DFT results

DFT (r2SCAN) run on a-InGaZnO₄, O atom (bonded to 2 Ga; to 2 Ga and 1 Zn without the defect; 2.98 Å from the defect) at interstitial H (charge -1; as a hydroxyl; nearest metals Zn at 2.6 Å, Ga at 2.7 Å, In at 2.7 Å, Zn at 2.8 Å and Ga at 2.8 Å) (remark: not checked against measurements; a learned potential made the glass; metals trap two of the electrons, and in HSE06 such forms are almost never as stable as charge +1; without the cell's charged background, about 0.2 eV higher per unit of positive charge; with the core hole its sign may differ) finished: initial-state chemical shift of the O 1s binding energy from its mean in the defect-free film = -0.63 eV, initial-state O 1s core-level shift (CLS) from the same atom's binding energy in the pristine structure = -0.65 eV